Rh (Fm-3m), cleavage through a sheet of interstitial N in the (111) plane, 4.0 N per nm² or 1 per 4 primitive cells of the plane, neutral cell, cut between atomic planes 2.19 Å apart; RPBE on rescaled r2SCAN geometries (remark: not checked against measurements; may be of another magnetic state); E_seg per N atom (bulk → relaxed cleavage surface, negative values weaken cohesion) -2.14 eV; relative change in relaxed work of separation with respect to the pure crystal -36.5 %; relaxed W_sep (total for the two surfaces) 2.32 J/m2